First-principles data

At the DFT (r2SCAN) level, Ta substituting for Al at the Σ5 (210)[001] symmetric tilt grain boundary in L12 Al3Sc (2.68 solute atoms per nm²) shows a minimum Ta-Al distance of 2.75 Å, a minimum Ta-Sc distance of 2.98 Å and an expansion normal to the boundary relative to the clean boundary of 0.09 Å.